{"compound": "LuInO3", "space_group": "Pnma", "method": "r2SCAN", "formation enthalpy [eV/atom]": -2.78}
{"compound": "Pt3SSe3Te2", "space_group": "Cm", "method": "r2SCAN", "remark": "doubtful: it includes the strain energy of another functional's geometry", "formation enthalpy [eV/atom]": -0.40}
{"compound": "ordered Ba0.5Sr0.5Al2O4", "space_group": "#44", "method": "MACE-MPA-0 (machine-learned potential)", "formation enthalpy [eV/atom]": -3.22}
{"compound": "Cs4Sb2O5", "space_group": "#8", "method": "HSE06", "formation enthalpy [eV/atom]": -1.51}